DFT results

Crystal  Space group  Theory  Result
rhombohedral SnLiAs  No. 166  LDA  formation enthalpy -0.40 eV atom⁻¹
monoclinic AgLaMgP2  No. 8  r2SCAN  maximum zone-centre vibrational frequency of the computational cell 309.2 1/cm
K2AuH5  I4mm  CAM-B3LYP  calculated VBM–CBM gap 5.33 eV
tetragonal AlIn2Sc  No. 123  HSE06  average volume per atom 20.8 Å³/atom